compound; system; theory; remark; static k value perpendicular to the c-axis at fixed strain; static dielectric constant along c at fixed strain
wurtzite-structure ZnO with 25% of its cation sites occupied by Cd; (0001)-oriented film at -1% biaxial strain, single Zn36Cd12O48 special quasirandom structure; r2SCAN meta-GGA; not checked against measurements; 9.61; 10.45
wurtzite-structure Al0.67Sc0.33N with 8.33% of its cation sites occupied by Y; (0001)-oriented film at -1% biaxial strain, single Al28Sc16Y4N48 special quasirandom structure; DFT-LDA; not checked against measurements; 10.41; 14.05